Task: estimate the PET-OMAD-S (machine-learned potential) result for orthorhombic ordered Sn0.5Ge0.25Si0.25 in Pmm2, orthorhombic ((100) in-plane biaxial strain of +1.5%).
Answer: strain energy E_s 3.386 meV/atom and mean in-plane normal stress in the tension-positive convention 1.314 GPa